{"formula": "ZnInGaO4 (indium gallium zinc oxide)", "sg": "R3m, no. 160", "case": "substitutional silicon on the zinc site (Si_{Zn}), ordered host, 1×10²⁰ defects per cm³ in charge state +2, excluding free-carrier scattering", "xc": "r²SCAN + T-matrix and Boltzmann transport", "remark": "this method missed its lab check on dopants that give free carriers; the defect's scattering is probably a little low; the real, disordered material conducts heat much less well", "mean phonon-defect scattering rate from the force-constant change alone (0.5 THz) [ns⁻¹]": 0.076, "mean phonon-defect scattering rate from the force-constant change alone (1 THz) [ns⁻¹]": 2.2}